Calculated properties

single manganese adatom on copper (110) subjected to 1.5% in-plane biaxial compression / transition-state theory on RPBE with r2SCAN+rVV10's prefactor (remark: not checked against measurements; only a scale, as the barrier is under 3 kT) / adatom hop rate per path along the easy diffusion direction at 400 °C 1.6e+11 s⁻¹
individual Bi atom on the (0001) surface of Zr / transition-state theory on PBEsol (remark: the same calculation in r2SCAN+rVV10 missed its lab check on barriers) / adatom hop rate per path along the easy diffusion direction at 25 °C 6.1e+10 s⁻¹
single manganese adatom on ruthenium (0001) subjected to 3% in-plane biaxial compression / transition-state theory on PBEsol with r2SCAN+rVV10's prefactor (remark: not checked against measurements) / adatom hop rate per path along the easy diffusion direction at 25 °C 3.6e+09 s⁻¹ / adatom hop rate per path along the easy diffusion direction at 100 °C 1.3e+10 s⁻¹ / adatom hop rate per path along the easy diffusion direction at 250 °C 5.5e+10 s⁻¹
a single Ga adatom on bare TiN(100) / transition-state theory on RPBE with r2SCAN+rVV10's prefactor (remark: the same calculation in r2SCAN+rVV10 missed its lab check on barriers; the program warned about an electronic state) / adatom hop rate per path along the easy diffusion direction at 25 °C 4.6e+07 s⁻¹ / adatom hop rate per path along the easy diffusion direction at 100 °C 3.8e+08 s⁻¹ / adatom hop rate per path along the easy diffusion direction at 250 °C 4.3e+09 s⁻¹ / adatom hop rate per path along the easy diffusion direction at 400 °C 1.6e+10 s⁻¹
individual Os atom on the (111) surface of Pt / transition-state theory on r2SCAN+rVV10 (remark: this method missed its lab check on barriers) / adatom hop rate per path along the easy diffusion direction at 25 °C 2.6e+06 s⁻¹ / adatom hop rate per path along the easy diffusion direction at 100 °C 4.3e+07 s⁻¹ / adatom hop rate per path along the easy diffusion direction at 250 °C 1.1e+09 s⁻¹ / adatom hop rate per path along the easy diffusion direction at 400 °C 6.3e+09 s⁻¹
individual Ti atom on the (100) surface of W / transition-state theory on PBEsol with r2SCAN+rVV10's prefactor (remark: the same calculation in r2SCAN+rVV10 missed its lab check on barriers) / adatom hop rate per path along the easy diffusion direction at 25 °C 5.5e-07 s⁻¹ / adatom hop rate per path along the easy diffusion direction at 100 °C 0.0037 s⁻¹ / adatom hop rate per path along the easy diffusion direction at 250 °C 84 s⁻¹ / adatom hop rate per path along the easy diffusion direction at 400 °C 22000 s⁻¹
individual Si atom on the (0001) surface of Os / transition-state theory on PBEsol with r2SCAN+rVV10's prefactor (remark: the same calculation in r2SCAN+rVV10 missed its lab check on barriers) / adatom hop rate per path along the easy diffusion direction at 25 °C 1.2e+06 s⁻¹ / adatom hop rate per path along the easy diffusion direction at 100 °C 2.7e+07 s⁻¹ / adatom hop rate per path along the easy diffusion direction at 250 °C 9.1e+08 s⁻¹ / adatom hop rate per path along the easy diffusion direction at 400 °C 6.4e+09 s⁻¹
single rhenium adatom on a bare MgO(100) surface / transition-state theory on PBEsol with r2SCAN+rVV10's prefactor (remark: the same calculation in r2SCAN+rVV10 missed its lab check on barriers; assumes that the spin changes freely along the path) / adatom hop rate per path along the easy diffusion direction at 25 °C 15 s⁻¹ / adatom hop rate per path along the easy diffusion direction at 100 °C 2900 s⁻¹ / adatom hop rate per path along the easy diffusion direction at 250 °C 1.2e+06 s⁻¹ / adatom hop rate per path along the easy diffusion direction at 400 °C 3.2e+07 s⁻¹
individual Cl atom on the (100) surface of Ni / transition-state theory on RPBE (remark: the same calculation in r2SCAN+rVV10 missed its lab check on barriers) / adatom hop rate per path along the easy diffusion direction at 25 °C 1.2e+10 s⁻¹ / adatom hop rate per path along the easy diffusion direction at 100 °C 3.1e+10 s⁻¹
individual Ni atom on the (0001) surface of Mg / transition-state theory on PBEsol with r2SCAN+rVV10's prefactor (remark: the same calculation in r2SCAN+rVV10 missed its lab check on barriers; the adatom is metastable, as it's lower once it enters or rearranges the surface) / adatom hop rate per path along the easy diffusion direction at 25 °C 4.6e+10 s⁻¹ / adatom hop rate per path along the easy diffusion direction at 100 °C 1e+11 s⁻¹
single tungsten adatom on a bare TiC(100) surface / transition-state theory on rev-vdW-DF2 with r2SCAN+rVV10's prefactor (remark: the same calculation in r2SCAN+rVV10 missed its lab check on barriers) / adatom hop rate per path along the easy diffusion direction at 25 °C 3.1e-08 s⁻¹ / adatom hop rate per path along the easy diffusion direction at 100 °C 0.00039 s⁻¹ / adatom hop rate per path along the easy diffusion direction at 250 °C 18 s⁻¹ / adatom hop rate per path along the easy diffusion direction at 400 °C 7000 s⁻¹
one Pt adatom on a θ-TaN(0001) slab whose next N layer is wholly NH / transition-state theory on r2SCAN+rVV10 (remark: this method missed its lab check on barriers; the program warned about an electronic state; the slab's magnetism may be an artefact; an idealized termination; the prefactor is assumed, and may be tenfold off) / adatom hop rate per path along the easy diffusion direction at 25 °C 6.6e+08 s⁻¹ / adatom hop rate per path along the easy diffusion direction at 100 °C 5.2e+09 s⁻¹ / adatom hop rate per path along the easy diffusion direction at 250 °C 5.9e+10 s⁻¹ / adatom hop rate per path along the easy diffusion direction at 400 °C 2.4e+11 s⁻¹
single nickel adatom on titanium (0001) subjected to 1.5% in-plane biaxial compression / transition-state theory on r2SCAN+rVV10 with PBEsol's prefactor (remark: not checked against measurements) / adatom hop rate per path along the easy diffusion direction at 25 °C 4.1e+10 s⁻¹ / adatom hop rate per path along the easy diffusion direction at 100 °C 9.7e+10 s⁻¹
individual Bi atom on the (211) surface of Mo / transition-state theory on r2SCAN+rVV10 (remark: this method missed its lab check on barriers; the slab's magnetism may be an artefact) / adatom hop rate per path along the easy diffusion direction at 25 °C 45000 s⁻¹ / adatom hop rate per path along the easy diffusion direction at 100 °C 1.4e+06 s⁻¹ / adatom hop rate per path along the easy diffusion direction at 250 °C 7.1e+07 s⁻¹ / adatom hop rate per path along the easy diffusion direction at 400 °C 6.2e+08 s⁻¹
lone Sb adatom on W-terminated WC(0001) with nothing else adsorbed / transition-state theory on RPBE with r2SCAN+rVV10's prefactor (remark: the same calculation in r2SCAN+rVV10 missed its lab check on barriers) / adatom hop rate per path along the easy diffusion direction at 25 °C 75000 s⁻¹ / adatom hop rate per path along the easy diffusion direction at 100 °C 2.2e+06 s⁻¹ / adatom hop rate per path along the easy diffusion direction at 250 °C 1.1e+08 s⁻¹ / adatom hop rate per path along the easy diffusion direction at 400 °C 9e+08 s⁻¹
single-atom C on monolayer h-BN / transition-state theory on r2SCAN+rVV10 (remark: this method missed its lab check on barriers; the adatom is metastable, as it's lower once it enters or rearranges the surface; assumes that the spin changes freely along the path) / adatom hop rate per path along the easy diffusion direction at 25 °C 2.1 s⁻¹ / adatom hop rate per path along the easy diffusion direction at 100 °C 610 s⁻¹ / adatom hop rate per path along the easy diffusion direction at 250 °C 390000 s⁻¹ / adatom hop rate per path along the easy diffusion direction at 400 °C 1.4e+07 s⁻¹
single manganese adatom on gold (111) subjected to 3% in-plane biaxial compression / transition-state theory on r2SCAN+rVV10 (remark: not checked against measurements; the adatom is metastable, as it's lower once it enters or rearranges the surface; only a scale, as the barrier is under 3 kT) / adatom hop rate per path along the easy diffusion direction at 25 °C 4.1e+11 s⁻¹ / adatom hop rate per path along the easy diffusion direction at 100 °C 5.8e+11 s⁻¹ / adatom hop rate per path along the easy diffusion direction at 250 °C 8.7e+11 s⁻¹ / adatom hop rate per path along the easy diffusion direction at 400 °C 1.1e+12 s⁻¹
one P adatom on a bare (001)-oriented surface of the tetragonal W$_{2}$N polymorph with the β-Mo$_{2}$N crystal structure / transition-state theory on rev-vdW-DF2 (remark: the same calculation in r2SCAN+rVV10 missed its lab check on barriers; the surface is metastable, as it has a lower form) / adatom hop rate per path along the easy diffusion direction at 25 °C 2.1e-24 s⁻¹ / adatom hop rate per path along the easy diffusion direction at 100 °C 5.1e-17 s⁻¹ / adatom hop rate per path along the easy diffusion direction at 250 °C 1.3e-08 s⁻¹ / adatom hop rate per path along the easy diffusion direction at 400 °C 0.00058 s⁻¹
individual Sb atom on the (100) surface of Ir / transition-state theory on PBEsol with r2SCAN+rVV10's prefactor (remark: the same calculation in r2SCAN+rVV10 missed its lab check on barriers) / adatom hop rate per path along the easy diffusion direction at 25 °C 6.6e-07 s⁻¹ / adatom hop rate per path along the easy diffusion direction at 100 °C 0.0036 s⁻¹ / adatom hop rate per path along the easy diffusion direction at 250 °C 65 s⁻¹ / adatom hop rate per path along the easy diffusion direction at 400 °C 15000 s⁻¹
Pt/1T-HfS$_{2}$ monolayer (single adatom) / transition-state theory on r2SCAN+rVV10 (remark: this method missed its lab check on barriers) / adatom hop rate per path along the easy diffusion direction at 25 °C 110 s⁻¹ / adatom hop rate per path along the easy diffusion direction at 100 °C 13000 s⁻¹ / adatom hop rate per path along the easy diffusion direction at 250 °C 3e+06 s⁻¹ / adatom hop rate per path along the easy diffusion direction at 400 °C 5.9e+07 s⁻¹
single nitrogen adatom on a bare RuAl(110) surface / transition-state theory on rev-vdW-DF2 (remark: the same calculation in r2SCAN+rVV10 missed its lab check on barriers) / adatom hop rate per path along the easy diffusion direction at 25 °C 9.5e-08 s⁻¹ / adatom hop rate per path along the easy diffusion direction at 100 °C 0.00097 s⁻¹ / adatom hop rate per path along the easy diffusion direction at 250 °C 36 s⁻¹ / adatom hop rate per path along the easy diffusion direction at 400 °C 12000 s⁻¹
single Mn adatom on 3%-biaxially-tensile-strained monolayer WS$_{2}$ / transition-state theory on PBEsol with r2SCAN+rVV10's prefactor (remark: the same calculation in r2SCAN+rVV10 missed its lab check on barriers; a closer site of lower spin may have been missed; functionals disagree on its spin) / adatom hop rate per path along the easy diffusion direction at 25 °C 610000 s⁻¹ / adatom hop rate per path along the easy diffusion direction at 100 °C 1.3e+07 s⁻¹ / adatom hop rate per path along the easy diffusion direction at 250 °C 4.6e+08 s⁻¹ / adatom hop rate per path along the easy diffusion direction at 400 °C 3.2e+09 s⁻¹
isolated gold adatom on the (111) surface of rhodium subjected to 1.5% tensile biaxial strain / transition-state theory on r2SCAN+rVV10 with PBEsol's prefactor (remark: not checked against measurements; the slab's magnetism may be an artefact; only a scale, as the barrier is under 3 kT) / adatom hop rate per path along the easy diffusion direction at 250 °C 5.9e+10 s⁻¹ / adatom hop rate per path along the easy diffusion direction at 400 °C 1.1e+11 s⁻¹
single tin adatom on a bare AlN(10$\bar{1}$0) surface / transition-state theory on HSE06//r2SCAN+rVV10 with r2SCAN+rVV10's prefactor (remark: the same calculation in r2SCAN+rVV10 missed its lab check on barriers; assumes that the spin changes freely along the path) / adatom hop rate per path along the easy diffusion direction at 25 °C 7.1e+07 s⁻¹ / adatom hop rate per path along the easy diffusion direction at 100 °C 6.1e+08 s⁻¹ / adatom hop rate per path along the easy diffusion direction at 250 °C 7.2e+09 s⁻¹ / adatom hop rate per path along the easy diffusion direction at 400 °C 2.8e+10 s⁻¹
a single Zr adatom on Ag(100) / transition-state theory on r2SCAN+rVV10 (remark: this method missed its lab check on barriers) / adatom hop rate per path along the easy diffusion direction at 25 °C 140 s⁻¹ / adatom hop rate per path along the easy diffusion direction at 100 °C 17000 s⁻¹ / adatom hop rate per path along the easy diffusion direction at 250 °C 4e+06 s⁻¹ / adatom hop rate per path along the easy diffusion direction at 400 °C 8.3e+07 s⁻¹
individual Ta atom on the (0001) surface of Hf / transition-state theory on PBEsol (remark: the same calculation in r2SCAN+rVV10 missed its lab check on barriers; only a scale, as the barrier is under 3 kT) / adatom hop rate per path along the easy diffusion direction at 100 °C 7e+10 s⁻¹ / adatom hop rate per path along the easy diffusion direction at 250 °C 1.6e+11 s⁻¹ / adatom hop rate per path along the easy diffusion direction at 400 °C 2.6e+11 s⁻¹
a single Na adatom on monolayer WSe2 / transition-state theory on PBEsol with r2SCAN+rVV10's prefactor (remark: the same calculation in r2SCAN+rVV10 missed its lab check on barriers; only a scale, as the barrier is under 3 kT) / adatom hop rate per path along the easy diffusion direction at 25 °C 2.9e+11 s⁻¹ / adatom hop rate per path along the easy diffusion direction at 100 °C 4.4e+11 s⁻¹ / adatom hop rate per path along the easy diffusion direction at 250 °C 7.4e+11 s⁻¹ / adatom hop rate per path along the easy diffusion direction at 400 °C 9.8e+11 s⁻¹
individual Bi atom on the (111) surface of Pd / transition-state theory on RPBE with PBEsol's prefactor (remark: the same calculation in r2SCAN+rVV10 missed its lab check on barriers; the slab's magnetism may be an artefact) / adatom hop rate per path along the easy diffusion direction at 25 °C 2.6e+10 s⁻¹ / adatom hop rate per path along the easy diffusion direction at 100 °C 6e+10 s⁻¹
isolated Na adatom on H-covered Si(111) (H bound 1:1 to the top-layer Si atoms) / transition-state theory on rev-vdW-DF2 with r2SCAN+rVV10's prefactor (remark: the same calculation in r2SCAN+rVV10 missed its lab check on barriers; only a scale, as the barrier is under 3 kT) / adatom hop rate per path along the easy diffusion direction at 400 °C 2e+11 s⁻¹
single Ag adatom on one-layer MoSe$_{2}$ / transition-state theory on rev-vdW-DF2 with r2SCAN+rVV10's prefactor (remark: the same calculation in r2SCAN+rVV10 missed its lab check on barriers; only a scale, as the barrier is under 3 kT) / adatom hop rate per path along the easy diffusion direction at 25 °C 7.3e+10 s⁻¹ / adatom hop rate per path along the easy diffusion direction at 100 °C 1.2e+11 s⁻¹ / adatom hop rate per path along the easy diffusion direction at 250 °C 2.2e+11 s⁻¹ / adatom hop rate per path along the easy diffusion direction at 400 °C 3.1e+11 s⁻¹
individual Al atom on the (100) surface of Nb / transition-state theory on PBEsol with r2SCAN+rVV10's prefactor (remark: the same calculation in r2SCAN+rVV10 missed its lab check on barriers) / adatom hop rate per path along the easy diffusion direction at 25 °C 2.9e-07 s⁻¹ / adatom hop rate per path along the easy diffusion direction at 100 °C 0.0023 s⁻¹ / adatom hop rate per path along the easy diffusion direction at 250 °C 63 s⁻¹ / adatom hop rate per path along the easy diffusion direction at 400 °C 18000 s⁻¹
a single Ti adatom on graphene under 3% of biaxial tension / transition-state theory on PBEsol with r2SCAN+rVV10's prefactor (remark: the same calculation in r2SCAN+rVV10 missed its lab check on barriers; a closer site of lower spin may have been missed) / adatom hop rate per path along the easy diffusion direction at 25 °C 1.2 s⁻¹ / adatom hop rate per path along the easy diffusion direction at 100 °C 600 s⁻¹ / adatom hop rate per path along the easy diffusion direction at 250 °C 730000 s⁻¹ / adatom hop rate per path along the easy diffusion direction at 400 °C 3.7e+07 s⁻¹